PET-OMAD-S (machine-learned potential) run on Mg3ZrTi2Pd6 (space group Immm) finished: enthalpy of formation = -0.65 eV per atom
r2SCAN meta-GGA run on CsKSb₂STe₂Se (space group P1, no. 1) finished: enthalpy of formation = -0.72 eV per atom
BEEF-vdW run on YNiAs (space group P6̄m2, no. 187) finished: enthalpy of formation = -1.04 eV per atom
r2SCAN meta-GGA run on LaS₂ (lanthanum disulphide) (space group Immm, no. 71) finished: enthalpy of formation = -2.13 eV per atom [observed: LaS2 (phase not stated): formation enthalpy = -2.27 eV/atom (298 K)]
DFT (PBEsol) run on Ca₂RhN₂ (space group I4/mmm, no. 139) finished: enthalpy of formation = -0.66 eV per atom
r2SCAN meta-GGA run on Na₂CdGeSeS₃ (space group Cm, no. 8) finished: enthalpy of formation = -0.91 eV per atom
vdW-DF-cx run on IBr (space group P21/c) (remark: doubtful: it includes the strain energy of another functional's geometry) finished: enthalpy of formation = -0.45 eV per atom [observed: IBr (Cmc21): formation enthalpy = -10.3 kJ/mol (298 K)]
AM05 run on AlTeSe (space group P1, no. 1) (remark: doubtful: it includes the strain energy of another functional's geometry) finished: enthalpy of formation = -0.42 eV per atom